Simulation summary

Within r²SCAN+U, trigonal MgMnZr2O5N in P31m is found to have a density of 5.13 g/cm³. Within r²SCAN+rVV10, the (011) facet of monoclinic C2SO4F4 in P21/c is found to have a surface energy of 0.13 J/m2. cubic In2SiF6 in Fm-3m was studied in r²SCAN+rVV10, where its density equals 4.26 g/cm³, its energy above competing phases equals 26 meV/atom and its cohesive energy equals 4.44 eV/atom. The (100) facet of orthorhombic Cm6NiSb2 in Immm was studied in r²SCAN, where its surface energy equals 0.68 J/m2. orthorhombic molybdenum sesquioxide in Pbcn was studied in r²SCAN+U, where its energy of formation equals -1.91 eV/atom. monoclinic Mn3InGaAs4 (manganese indium gallium arsenide) in P21/m was studied in r²SCAN+rVV10, where its energy of formation equals -0.33 eV/atom. Within r²SCAN, monoclinic Ag2PtHfO5 (silver platinum hafnium oxide) in P21/m is found to have a density of 9.01 g/cm³ and a cohesive energy of 4.98 eV/atom. Within r²SCAN, trigonal MgBe8C3N2 in P-3m1 is found to have a volume of 7.0 Å³/atom. monoclinic Ga5RuO4 (gallium ruthenium oxide) in P2/m was studied in r²SCAN, where its density equals 6.40 g/cm³, its energy above competing phases equals 193 meV/atom, its cohesive energy equals 4.52 eV/atom and its states at Fermi level equals 0.06 per eV per atom. BaLaO2 in R-3m was studied in r²SCAN, where its energy of formation equals -2.96 eV/atom. Within r²SCAN, monoclinic tantalum(IV) oxide in P21/c is found to have an energy of formation of -2.85 eV/atom. MgVCrCuZnSn in Cmcm was studied in r²SCAN, where its energy of formation equals -0.01 eV/atom. CuFeRh2O5 in P-6m2 was studied in r²SCANh, where its computed least direct gap equals 1.20 eV, its density equals 6.69 g/cm³ and its energy above competing phases equals 27 meV/atom. hexagonal Nb2V5 intermetallic in P6/mmm was studied in r²SCAN, where its net moment equals 0.00 μB/atom. The (0001) facet of rhombohedral ZrNb2Fe5 intermetallic in R3m was studied in r²SCAN, where its surface energy equals 2.49 J/m2. orthorhombic Hf2Ta3Sn4 intermetallic in Fmmm (spin-paired calculation) was studied in r²SCAN, where its density equals 11.93 g/cm³, its cohesive energy equals 5.64 eV/atom and its states at Fermi level equals 0.268 per eV per atom. orthorhombic CrSi3 (chromium silicide) in Pmma was studied in r²SCAN, where its energy of formation equals -0.10 eV/atom. Within r²SCAN+rVV10, the (113) facet of orthorhombic CsBiMn4Te3 (cesium bismuth manganese telluride) in Amm2 is found to have a surface energy of 0.41 J/m2. Within PBEsol+DMFT at 600 K with a fixed double counting, paramagnetic, Ni4N in Pm-3m (double counting: fixed, kelvin: 600) is found to have a paramagnet's gap by DMFT of 0.0 eV, a mass enhancement by DMFT of 2.20, an electronic heat capacity coefficient γ by DMFT, per formula unit of 48.1 mJ/(mol K²), a paramagnet's largest lasting local moment along one axis by DMFT of 0.60 μB and a largest instantaneous local moment along one axis by DMFT of 1.07 μB. Within r²SCAN, the (100) facet of monoclinic SiB5C in Cm (remark: may be polar) is found to have a surface energy of 2.69 J/m2. Mn2Pd2B in Cmmm was studied in r²SCAN, where its net moment equals 0.00 μB/atom. Within r²SCAN, cubic Ti2MnIr intermetallic in Fm-3m is found to have a computed band gap of 0.00 eV. The (120) surface of Ta4Mn5CoAl2 in Amm2 was studied in r²SCAN, where its surface energy equals 2.47 J/m2. monoclinic Cu2HfO4 (copper hafnium oxide) in P2/c was studied in r²SCAN, where its volume equals 11.8 Å³/atom.